{"compound": "Mo₁₀Ta", "space_group": "C2/m", "method": "DFT (PBEsol)", "lowest zone-center optical phonon frequency (negative if imaginary) [cm^-1]": 147.1}
{"compound": "Ba2RuO2Se2", "space_group": "C2/m", "method": "DFT (PBEsol)", "formation energy from the elements [eV atom⁻¹]": -1.7}
{"compound": "1T-S₂V", "system": "Cl_S, site fraction 1/18", "method": "HSE06+D3(BJ)", "density of states within about 0.4 eV of the Fermi energy [states/eV per atom]": 0.118, "electron spin polarization in an energy window around E_F [%]": 89.47, "net spin magnetisation per cell [μ_B]": 10, "largest local spin magnetic moment μ_spin [μ_B]": 1.428}
{"compound": "BaCs₂I₄", "space_group": "C2/m", "system": "(010) surface, thickness t = 12.7 Å", "method": "SG4", "E_vac − E_VBM [eV]": 5.3}
{"compound": "CaGa₄O₇", "space_group": "C2/c", "method": "GW (G0W0 from r2SCAN)", "calculated largest spacing between adjacent energy levels near the Fermi level [eV]": 4.963, "calculated occupied-unoccupied gap [eV]": 4.963}
{"compound": "CoGeZr₂", "space_group": "Pmc2₁", "method": "DFT (r2SCAN)", "lattice parameter a [Å]": 3.832, "lattice constant b [Å]": 5.376, "c [Å]": 6.868, "ρ [g/cm^3]": 7.370, "mean NN distance [Å]": 2.578, "average distance d_avg from Zr to the 7 nearest atoms [Å]": 2.787}
{"compound": "Au₃Pt", "space_group": "P6̄m2", "system": "Pd_Pt, site fraction 1/9", "method": "SevenNet-l3i5 (machine-learned potential)", "substitutional energy [eV]": -0.2}
{"compound": "A15 Nb3Pt", "space_group": "Pm-3n", "system": "W substituting for Nb, 1 in 24", "method": "DFT (r2SCAN)", "substitutional energy [eV]": 0.7}
{"compound": "Ge₅Si₃", "space_group": "P4̄m2", "system": "V_Si× (next to 2 Ge and 2 Si), simulation box of 32 atoms", "method": "hybrid DFT (HSE06)", "calculated occupied-unoccupied gap [eV]": 0.000}
{"compound": "HfIn₄Zr₅", "space_group": "P4/mmm", "system": "(110) surface, thickness t = 6.6 Å", "method": "hybrid DFT (HSE06)", "vacuum work function [eV]": 3.9}
{"compound": "Pb₈S₄Se₃Te", "space_group": "P1̄", "system": "V_Se× (site 2 of 2), simulation box of 32 atoms", "method": "DFT (r2SCAN)", "mean outward relaxation of the nearest neighbours around the defect [Å]": -0.092, "displacement d_max of the most displaced host atom [Å]": 0.106}
{"compound": "rutile VO2", "space_group": "P42/mnm", "method": "DFT (r2SCAN)", "density of states within about 0.4 eV of the Fermi energy [states/eV per atom]": 0.462, "electron spin polarization in an energy window around E_F [%]": 99.58, "largest local spin magnetic moment μ_spin [μ_B]": 0.960}
{"compound": "CCo₂FeSc", "space_group": "P4/mmm", "system": "V_C×, 30-atom cell, μ_i = μ_i(pure element)", "method": "PET-OMat-S (machine-learned potential)", "formation energy E_f [eV]": 1.3}
{"compound": "NbSnTi₂", "space_group": "Fm3̄m", "system": "As_Sn, site fraction 1/8", "method": "DFT (PBEsol)", "substitutional energy [eV]": -0.3}
{"compound": "C₂TiW", "space_group": "P31m", "system": "Mn_Ti (3-fold site), site fraction 1/9", "method": "PBEsol+DMFT", "largest long-lived d-shell local moment in the paramagnetic state [μ_B]": 0.288, "max. d-shell μ_inst [μ_B]": 1.963}
{"compound": "Au₆In₃Sb₂", "space_group": "P2₁/c", "method": "PET-OMat-S (machine-learned potential)", "average volume per atom [A^3/atom]": 23}
{"compound": "InGaAsSb", "space_group": "P2221", "system": "(110) surface, 13.0 Å film", "method": "DFT (r2SCAN)", "calculated lowest direct band-gap energy E_dir [eV]": 0.829}
{"compound": "Pb₃S₃SeSn", "space_group": "R3m", "system": "S_Se×, 32-atom cell, μ_i = μ_i(pure element)", "method": "hybrid DFT (HSE06)", "remark": "doubtful: it includes the strain energy of another functional's geometry", "formation energy E_f [eV]": 0.0}
{"compound": "PdSe₃Sn", "space_group": "P2₁/m", "method": "rVV10", "remark": "without LO-TO splitting", "highest optical phonon frequency at Γ [cm^-1]": 192}
{"compound": "TiAg2Cu3Al4", "space_group": "Cm", "method": "HLE17", "density of states within about 0.4 eV of the Fermi energy [states/eV per atom]": 0.541}
{"compound": "LiO₂Yb", "system": "(001)-oriented film, approx. thickness 7 Å, Y instead of the outermost Yb", "method": "hybrid DFT (HSE06)", "density of states within about 0.2 eV of the Fermi energy [states/eV per atom]": 0.347}
{"compound": "CaFeNP", "space_group": "P4/nmm", "system": "(100) surface, thickness t = 5.4 Å", "method": "DFT (PBEsol)", "magnetic moment per atom [μ_B/atom]": 0.3}
{"compound": "Cd₃S₅Zn₂", "space_group": "Imm2", "method": "hybrid DFT (HSE06)", "lattice parameter a [Å]": 4.010, "lattice constant b [Å]": 20.12, "c [Å]": 5.733, "ρ [g/cm^3]": 4.512, "mean NN distance [Å]": 2.413, "minimum nearest-neighbour distance [Å]": 2.351}
{"compound": "In₂Pd", "space_group": "Fm3̄m", "system": "(111) surface, thickness t = 11.0 Å", "method": "DFT (r2SCAN)", "vacuum work function [eV]": 4.0}
{"compound": "HgSeTe₃Zn₃", "space_group": "P3m1", "system": "Bi_Te (next to 1 Hg and 3 Zn), site fraction 1/12", "method": "hybrid DFT (HSE06)", "substitutional energy [eV]": 2.0}
{"compound": "LN-type O₃TiZn", "system": "Pt_Zn, site fraction 1/8", "method": "DFT (PBEsol)", "calculated largest spacing between adjacent energy levels near the Fermi level [eV]": 1.234, "calculated occupied-unoccupied gap [eV]": 1.234, "experimental value": "undoped O3TiZn (R-3): band gap 3.06 eV"}
{"compound": "AsGa₂In₂P₃", "space_group": "Cm", "system": "Cd_In (next to 4 P), site fraction 1/8", "method": "hybrid DFT (HSE06)", "calculated largest spacing between adjacent energy levels near the Fermi level [eV]": 1.140, "calculated occupied-unoccupied gap [eV]": 0.000}
{"compound": "ZrSe2Br2", "space_group": "P-1", "system": "sheet, 1 layer", "method": "r2SCAN+D3(BJ)", "conduction band minimum below the vacuum level [eV]": 4.4}
{"compound": "Ti2TaNb3Mo10", "space_group": "Pmmm", "method": "DFT (r2SCAN)", "average distance d_avg from Nb to the 8 nearest atoms [Å]": 2.758}
{"compound": "Co₃Fe₂", "space_group": "R3̄m", "method": "DFT (r2SCAN)", "density of states within about 0.2 eV of the Fermi energy [states/eV per atom]": 0.517, "electron spin polarization in an energy window around E_F [%]": -51.89, "largest local spin magnetic moment μ_spin [μ_B]": 2.989, "local orbital moment on the most magnetic species [μ_B]": 0.052}
{"compound": "InNi₅V", "space_group": "P4/mmm", "system": "neutral vanadium antisite on the Ni site (10-fold site), 28-atom cell, μ_i = μ_i(pure element)", "method": "DFT (PBEsol)", "formation energy E_f [eV]": 1.1}
{"compound": "Ag₈MgSn₂", "space_group": "C2/m", "system": "(110) surface, thickness t = 7.9 Å", "method": "hybrid DFT (HSE06)", "density of states within about 0.2 eV of the Fermi energy [states/eV per atom]": 0.350}